RbTiO(PO4) (Pna21): theory against experiment

Density
- calculated, DFT-PBEsol: 3.644 g/cm³
- calculated, DFT-r2SCAN: 3.63 g/cm³
- expt.: 3.64 g/cm³ (KTP type)
- expt.: 3.6 g/cm³ (orthorhombic, single crystal)